Crystal & Case & Theory & Minimum nonbonded Se(ads)···F(surf) distance [Å] & Largest-magnitude change in Se-H bond length on adsorption (signed) [Å] \\
\hline
H$_{2}$Se on fluorinated α-Al$_{2}$O$_{3}$(0001) with 15.3 bridging F/nm² & molecularly adsorbed at 0.73 per nm² & r2SCAN+rVV10 & 3.62 & 0.001 \\